Computed values

Hf3Fe8Ga in R3m was studied in DFT-r2SCAN, where its E_f equals -0.20 eV/atom. ScIrSi2 in Pnma was studied in DFT-r2SCAN, where its E_f equals -0.85 eV/atom. NaCaBO3 in Pc was studied in DFT-r2SCAN, where its E_f equals -2.78 eV/atom. W3NiB3 in Cmcm was studied in DFT-r2SCAN, where its E_f equals -0.44 eV/atom.